{"compound": "CuAu-I Ga0.5Al0.5As", "system": "substitutional Au impurity at the Al site (Au_Al), ordered phase of the alloy", "method": "DD-RSH-CAM", "distance between Au and its nearest neighbor As in the +1 charge state [angstrom]": 2.53, "distance of the Au atom from the lattice site, charge +1 [angstrom]": 0.04, "distance between Au and its nearest neighbor As in the 0 charge state [angstrom]": 2.48, "distance of the Au atom from the lattice site, charge 0 [angstrom]": 0.11, "distance between Au and its nearest neighbor As in the -1 charge state [angstrom]": 2.50, "distance of the Au atom from the lattice site, charge -1 [angstrom]": 0.05}
{"compound": "zinc-blende AsGa", "system": "substitutional Au impurity at the Ga site (Au_Ga)", "method": "HSE06 hybrid DFT", "distance between Au and its nearest neighbor As in the 0 charge state [angstrom]": 2.47, "distance of the Au atom from the lattice site, charge 0 [angstrom]": 0.05, "distance between Au and its nearest neighbor As in the -2 charge state [angstrom]": 2.45, "distance of the Au atom from the lattice site, charge -2 [angstrom]": 0.08}